Computed values

Task: estimate the PBEsol result for Mg substituting for Ag in Na2AgSbCl6 (R3) (1 in 4) (remark: doubtful).
Answer: ΔE_sub -1.76 eV

Q: What does r2SCAN give for a neutral scandium-on-silver antisite defect (next to 6 Ag and 8 Sc) in tetragonal Ag₃Sc₂ (I4/mmm) (25-atom supercell, Sc-rich conditions)?
A: The E_f is 0.62 eV.

Task: estimate the LDA result for a neutral germanium vacancy in tetragonal Ni₂YGeP (I4mm) (25-atom supercell).
Answer: D(E) averaged from about 0.4 eV below to about 0.4 eV above EF 0.609 states/eV per atom

Q: What does HSE06 give for rhombohedral Pd₃Ge₄(112̄0) (R3̄m) (5.9 Å thick)?
A: The D(E) averaged from about 0.2 eV below to about 0.2 eV above EF is 0.327 states/eV per atom.

Task: estimate the HSE06+D3(BJ) result for an arsenic substitutional on selenium (next to 2 Pd and 1 Sn) in monoclinic SnPdSe₄ (C2/m) (on 1 of 24 sublattice sites).
Answer: calculated HOMO-LUMO gap 0.000 eV

Q: What does HSE06 give for a neutral tellurium vacancy (site 1 of 2) in orthorhombic SnAg₂SiTe₄ (Fmm2) (32-atom host supercell, chemical potentials taken from the elemental phases) (remark: doubtful: it includes the strain energy of another functional's geometry)?
A: The E_f is 1.24 eV.

Q: What does r2SCAN give for a cadmium substitutional on indium (site 3 of 3) in monoclinic AlInP₂ (Pm) (on 1 of 6 sublattice sites)?
A: The a-axis lattice constant is 7.015 Å, the b lattice parameter is 3.970 Å, the length of lattice vector c is 9.870 Å, the average bond length at the dopant site (4 nearest neighbors) is 2.543 Å and the ΔV/V (per-atom volumes) is -0.210 %.

Task: estimate the HSEsol result for Lu substituting for La in LaCuO3 (R-3c) (1 in 8).
Answer: D(E) averaged from about 0.4 eV below to about 0.4 eV above EF 0.187 states/eV per atom

Task: estimate the PBEsol+DMFT result for tetragonal CuPt₄Co₃ (P4/mmm).
Answer: calculated energy gap 0.00 eV

Task: estimate the r2SCAN result for Ti5S4 (I4/m).
Answer: a-axis lattice constant 9.381 Å, length of lattice vector c 3.364 Å, density 4.123 g/cm^3, average distance from each atom to its closest neighbor 2.473 Å and minimum distance between any two atoms 2.465 Å

Q: What does LDA give for sodium on a lattice site in cubic vanadium (V) (Im3̄m) (on 1 of 32 sublattice sites)?
A: The D(E) averaged from about 0.4 eV below to about 0.4 eV above EF is 1.554 states/eV per atom.

Q: What does mBEEF give for neutral carbon at an interstitial site in hexagonal Sc₃O (P6₃22) (24-atom supercell)?
A: The D(E) averaged from about 0.4 eV below to about 0.4 eV above EF is 1.014 states/eV per atom.

Q: What does rVV10 give for a sheet of SnTeS4 (C2/m) (5 layers)?
A: The EA is 5.56 eV.

Q: What does r2SCAN give for the neutral bismuth self-interstitial in tetragonal Bi₂Ca₂RbCs (P4mm) (24-atom host supercell, chemical potentials taken from the elemental phases)?
A: The E_f is 1.14 eV.

Q: What does r2SCAN give for tetragonal Al₂AgTe₄ (P4̄2m)?
A: The a-axis lattice constant is 5.769 Å and the length of lattice vector c is 6.719 Å.

Task: estimate the r2SCAN result for tetragonal Pt₂NbMg (P4/mmm).
Answer: formation energy -0.81 eV per atom

Q: What does PBEsol+DMFT give for a zinc substitutional on copper (site 2 of 3) in orthorhombic copper(III) oxide (Cu₂O₃) (Cmmm) (on 1 of 12 sublattice sites)?
A: The maximum long-time d-shell magnetic moment in the paramagnetic phase is 0.369 Bohr magnetons and the largest unscreened (instantaneous) d-shell local moment is 1.030 Bohr magnetons.

Task: estimate the LDA result for the neutral yttrium self-interstitial in hexagonal InY₃N₂ (P6₃/mmc) (36-atom supercell).
Answer: D(E) averaged from about 0.4 eV below to about 0.4 eV above EF 0.365 states/eV per atom

Task: estimate the vdW-DF2 result for a neutral nitrogen vacancy in pyrite-type palladium pernitride (48-atom supercell, Pd-rich conditions) (remark: doubtful: it includes the strain energy of another functional's geometry).
Answer: E_f 2.22 eV

Q: What does r2SCAN give for a neutral C interstitial in Zr2TiN (Immm) (36-atom cell, from the pure elements)?
A: The E_f is -2.03 eV.

Task: estimate the r2SCAN result for tetragonal Sn₂ZnBeAs₄(100) (I4̄) (8.6 Å thick).
Answer: E_vac − E_VBM 4.94 eV

Q: What does vdW-DF2 give for orthorhombic Sn₃In₂Ni₆Sb (Pmm2)?
A: The D(E) averaged from about 0.4 eV below to about 0.4 eV above EF is 0.696 states/eV per atom.

Task: estimate the PBEsol result for a neutral As vacancy (site 1 of 7) in In3Al5PAs7 (R3m) (48-atom cell) (remark: doubtful: it relaxed to a cell whose proportions differ from the given one's by over 8%).
Answer: net spin magnetisation per cell 0.333 Bohr magnetons and largest single-site spin moment (m_max) 0.044 Bohr magnetons

Task: estimate the HSE06 result for monoclinic V₃Ti₃Zr₂N₄ (Pm).
Answer: D(E) averaged from about 0.4 eV below to about 0.4 eV above EF 0.382 states/eV per atom